Simulation summary

- TaNbN₂Br₂ (No. 156): SCAN (remark: doubtful: it includes the strain energy of another functional's geometry) mixing enthalpy with respect to P3m1 NbNBr and P3m1 TaNBr -16.89 meV atom⁻¹